r²SCAN predicts that O7Os2Zn2 (I4122, tetragonal) has a shear modulus of 78 GPa and a Young's modulus of 203 GPa. r²SCAN predicts that Nd2CuTiO6 (P-1) has a density of 6.83 g/cm³. diffusion Monte Carlo on cohesion (with LDA's fixed nodes) predicts that lithium aluminum nitride (Ia-3, cubic) has a cohesive energy by diffusion Monte Carlo of 4.01 eV per atom. r²SCAN+rVV10 predicts that S4Te2 (C2/m, monoclinic) has an energy of formation of 0.06 eV per atom. r²SCAN gives MgSn2Y3 (Cmcm, orthorhombic) a calculated band gap of 0.00 eV. r²SCAN gives GeHoLi (P-62m, hexagonal) (remark: 4f levels left out) a calculated band gap of 0.00 eV. r²SCAN+U gives Ga3O6Ti (C2/m, monoclinic) a density of 5.46 g/cm³ and an energy above competing phases of 30 meV/atom. HSE06 gives KNaO4Ru (Pnna, orthorhombic) a calculated least direct gap of 2.45 eV. r²SCAN gives CrGe3 (Pmma, orthorhombic) a density of 6.71 g/cm³, an energy above competing phases of 80 meV/atom, a cohesive energy of 3.71 eV/atom and a states at Fermi level of 0.19 per eV per atom. PBEsol gives NaCr5C9Se8 (C2/m) a largest atomic moment of 2.60 μB, a magnetisation of 0.00 T, a size of the spin polarisation at Fermi level of 0.00 % and a lead of parallel spins over the best other order of -45 meV per magnetic atom. r²SCAN+rVV10 gives InSc3Se4 (Cmmm, orthorhombic) a net moment of 0.00 μB per atom. r²SCAN gives chalcopyrite zinc germanium phosphide (116) a surface energy of 0.97 J/m².